DFT results

* Zn2SrCs2Se4 (C2/m): WC (remark: doubtful: it includes the strain energy of another functional's geometry) energy of formation -1.2 eV per atom
* Ag2Zn4AlGaO8 (Amm2): HSE energy of formation -1.6 eV per atom
* Ca6Cu6AsP3Sb2 (P-6): r²SCAN energy of formation -0.8 eV per atom
* Al5Rh4Ru (P4/mmm): r²SCAN energy of formation -1.1 eV per atom